First-principles data

Task: estimate the DFT (PBEsol) result for Zn2Mg2S3Te in Amm2, No. 38 (under uniaxial strain of -3.6% in the [010] direction).
Answer: theoretical band gap 0.99 eV

Q: What does GFN1-xTB (tight binding) give for SnSi3 in P-3m1, No. 164?
A: The lowest optical phonon frequency at Γ (imaginary shown as negative) is 40.68 cm^-1.

Task: estimate the DFT (PBEsol) result for Sc2GeTe in R-3m, No. 166.
Answer: DOS near EF (about ±0.2 eV) 0.196 states/eV per atom, average Fermi velocity 5.858 10⁵ m/s, G_VRH 41.91 GPa, E_VRH 105.7 GPa, direction-averaged Drude plasma frequency 2.771 eV and ab-plane unscreened plasma frequency 2.844 eV

Q: What does DFT (PBEsol) give for In5As4Sb in R3m, No. 160?
A: The lowest optical phonon frequency at Γ (imaginary shown as negative) is 26.92 cm^-1.

Task: estimate the r2SCAN+rVV10 result for In4GeO8 in C2/m, No. 12.
Answer: conduction-band effective mass 0.22 m₀

Task: estimate the DFT (r2SCAN) result for PbCaNa2Br6 in R3, No. 146.
Answer: lowest optical phonon frequency at Γ (imaginary shown as negative) 45.95 cm^-1

Q: What does HISS give for NbW3 in Immm (at 4 GPa)?
A: The DOS near EF (about ±0.2 eV) is 0.289 states/eV per atom and the average Fermi velocity is 9.066 10⁵ m/s.

Q: What does EAM (force field) give for NiCo7Ti4 in P2/m, No. 10 (at p = 20 GPa) (remark: without LO-TO splitting)?
A: The top zone-centre optical mode is 491 cm^-1.